First-principles data

LDA against the same mixture relaxed again gives Ni₇Co₂Ta (P4/nmm) (compare: mixture) a formation energy with respect to competing phases (LDA) of 33 meV per atom.
DFT (r2SCAN) predicts that GaMn₆ScGe₅ (P6̄m2) has a net magnetization of 0.00 Bohr magnetons per atom.
hybrid DFT (HSE06) gives AuTlF₄ (I4/mcm) a HSE06 bulk modulus of 18 GPa, an elastic shear modulus μ at the HSE06 level of 6 GPa and a Young's modulus calculated with HSE06 of 17 GPa.
hybrid DFT (HSE06) gives iridium(III) fluoride (IrF₃) (R3̄c) a calculated electronic band gap of 3.30 eV.
DFT (r2SCAN) gives MnSr₂O₄ (I4/mmm) a calculated hydrostatic band-gap deformation potential (∂E_g/∂ ln V) of -3.02 eV, a dE_g/dP of 21.7 meV per GPa, a calculated hydrostatic deformation potential of the lowest direct gap (dE_g^dir/dlnV) of -3.02 eV and a magnetic moment increase Δμ/μ under 1% tensile volumetric strain of 0.34 %.
DFT (r2SCAN) predicts that AlTiRh₂ (Fm3̄m) has a theoretical density of 8.31 g/cc, an E_hull (compound itself excluded from the hull) of 18 meV per atom, an E_coh of 5.85 eV per atom and a density of states at the Fermi level of 0.72 per eV per atom.
r2SCAN+rVV10 predicts that Bi₂Ge₅As₂Te₁₁ (R3m) has an E_f of -0.07 eV per atom.
G0W0 with the Bethe-Salpeter equation (from r2SCAN) predicts that AlLiSeBr₂ (C222₁) has a calculated optical band gap (G0W0-BSE) of 5.32 eV, a lowest zero-momentum exciton energy E_X (G0W0/BSE) of 5.37 eV and a calculated exciton binding energy E_b accounted for in the optical band gap of 0.76 eV.
DFT (r2SCAN) gives In₂Fe₃Ag₅S₁₀ (Pmm2) a cell volume per atom of 22.2 A^3/atom.
DFT (r2SCAN) predicts that InCuNiMn (F4̄3m) has a maximum on-site magnetic moment of 3.91 μ_B, a μ_0M of 0.88 T, a magnitude of the spin polarization at the Fermi level of 21 % and an energy by which FM order is favored over the best competing order of 64 meV per magnetic atom.
r2SCAN+U gives Ruddlesden-Popper Fe₂Sr₃O₆ (element: F) an average F binding energy at interstitial sites of 3.26 eV per atom, a ΔV/V_0 on F insertion of 1.0 %, an E_hull of the F-filled phase (that phase excluded from the hull) of 32 meV per atom, an abs(ΔV) per F atom added of 1.6 Å^3 and a mean fluorine binding energy in the F-filled host of 3.26 eV.
HSEsol gives CsCdAs (P4/nmm) an E_f of -0.50 eV per atom.